Computed values

Compound & Case & Method & Remark & Activation barrier from the separately adsorbed reactants [eV] \\
\hline
the reaction Rh(CH2CHCHCH2)(Cp)* + O* → Rh(CH2CHCHCH2)* + cyclo[CH(O)CHCHCHCH]* on Rh(211) & - & r2SCAN+rVV10//rev-vdW-DF2 & the same calculation in rev-vdW-DF2 missed its lab check; the path may rise further; a much lower path may exist; only an estimate, as no saddle converged; the slab's lower magnetic state isn't used & 2.81 \\
step Si2H6* + F* → SiH3SiH2* + HF* on Ir(211) with a preadsorbed F coverage of 12.8 nm⁻² & surface cell area 1.09 nm² & r2SCAN+rVV10//rev-vdW-DF2 & the same calculation in rev-vdW-DF2 missed its lab check on clean surfaces' barriers; the layer rearranges into a higher form than its reference, and a lower one may exist; a pose with a barely broken bond is lower; an adsorbed state may be short-lived; it may split as it lands; an earlier saddle may be higher; the top lies below the separated reactants or products & -0.55 \\